Computed values

## La4Te3 (I-43d)
r2SCAN+rVV10 results
number of 5p electrons per tellurium atom in filled states: 4.2
occupied Te 5p band center relative to the Fermi level: -4.08 eV

## monoclinic barium mercury bismuth phosphide Ba2HgBiP (P21/m)
r2SCAN+rVV10 results
number of 6p electrons per bismuth atom in filled states: 4.6
occupied Bi 6p band center relative to the valence band maximum: -1.83 eV
number of 3p electrons per phosphorus atom in filled states: 4.8
occupied P 3p band center relative to the valence band maximum: -1.75 eV

## rhombohedral thallium silver cobalt fluoride Tl2AgCo3F12 (R-3m)
r2SCAN+U results
number of 6s electrons per thallium atom in filled states: 1.9
occupied Tl 6s band center relative to the valence band maximum: -2.29 eV
number of 6p electrons per thallium atom in filled states: 0.4
occupied Tl 6p band center relative to the valence band maximum: -3.63 eV
number of 4d electrons per silver atom in filled states: 9.9
occupied Ag 4d band center relative to the valence band maximum: -0.52 eV

## orthorhombic PuRu2SiC (Cmcm)
r2SCAN results
number of 6d electrons per plutonium atom in filled states: 2.4
number of 5f electrons per plutonium atom in filled states: 5.2
occupied Pu 5f band center relative to the Fermi level: -1.26 eV
number of 4d electrons per ruthenium atom in filled states: 7.2
occupied Ru 4d band center relative to the Fermi level: -3.01 eV
number of 3p electrons per silicon atom in filled states: 2.6

## La2MgSnO6 (R-3)
r2SCAN results
number of 5d electrons per lanthanum atom in filled states: 1.2
occupied La 5d band center relative to the valence band maximum: -2.08 eV
number of 4f electrons per lanthanum atom in filled states: 0.2
occupied La 4f band center relative to the valence band maximum: -1.33 eV
number of 5s electrons per tin atom in filled states: 0.6
occupied Sn 5s band center relative to the valence band maximum: -5.96 eV

## PuZrAs2 (R-3m)
r2SCAN results
number of 6d electrons per plutonium atom in filled states: 2.4
number of 5f electrons per plutonium atom in filled states: 5.4
occupied Pu 5f band center relative to the Fermi level: -1.09 eV
number of 4d electrons per zirconium atom in filled states: 2.9
occupied Zr 4d band center relative to the Fermi level: -3.08 eV
number of 4s electrons per arsenic atom in filled states: 1.4

## monoclinic radium copper neptunium sulfide Ra2Cu2NpS5 (C2/m)
r2SCAN results
number of 3d electrons per copper atom in filled states: 9.7
occupied Cu 3d band center relative to the valence band maximum: -1.93 eV
number of 6d electrons per neptunium atom in filled states: 2.4
number of 5f electrons per neptunium atom in filled states: 4.0
occupied Np 5f band center relative to the valence band maximum: -1.07 eV
number of 3p electrons per sulfur atom in filled states: 5.0

## cubic barium gallium niobium oxide Ba4GaNb3O12 (Im-3m)
r2SCAN results
number of 4d electrons per niobium atom in filled states: 2.8
occupied Nb 4d band center relative to the Fermi level: -5.60 eV
number of 2p electrons per oxygen atom in filled states: 5.0
occupied O 2p band center relative to the Fermi level: -5.19 eV